Calculated properties

clean (0001)-oriented α-Al₂O₃ surface, surface Al atom (bonded to 3 O, and to O of the adsorbate; 0.2 Å above the adsorbate-free surface's top heavy atom) beside reacted SiMe3(OH) (split into C2H7OSi (on Al and O) and CH3 (on Al)), 0.73 nm⁻² coverage by r2SCAN+rVV10 (remark: other products may be lower) -> shortest Al–O bond length 1.70 Å, Al-O bond length (max) 1.72 Å, length of the Al-O bond to the adsorbed species 1.87 Å